First-principles data

When an Au4CuGa(100) slab (Cmmm) (thickness t = 8.3 Å) is calculated with AM05, the work function is 4.6 eV.

We ran HSE on Lu4As2SbBi (P2/m) and found that its calculated band gap is 0.0 eV.

We ran r²SCAN on Mo6MnFeAl4C4 (Cm) and found that its volume is 13 Å³ per atom.

When the (001) surface plane of baddeleyite (zirconia) (thickness t = 5.2 Å) is calculated with rigid-ion Morse (force field), the surface energy is 2.2 J/m². When ZrO2 (monoclinic, P21/c) is measured, the mean surface energy is 2.9 J/m² (surface enthalpy, hydrated surface, averaged over facets, calorimetry on nanoparticles).

We ran r²SCAN on the (100) surface of RbKSc2As2O (I4mm) (6.5 Å film) and found that its surface energy is 1.0 J/m².

When a neutral Br vacancy in BaCaBiBr (R-3m) (32-atom cell, from the pure elements) is calculated with r²SCAN+D4, the formation energy is 4.5 eV.

We ran TM on a Pt2PdB(100) slab (Cmcm) (thickness t = 8.4 Å) (remark: doubtful: it includes the strain energy of another functional's geometry) and found that its surface energy is 2.2 J/m².

When a neutral Al antisite on the In site (AlIn) (site 2 of 3) in In3Ga2Al3As8 (Cm) (48-atom supercell, elemental reference states) is calculated with PET-OMAD-S (machine-learned potential), the formation energy is -0.6 eV.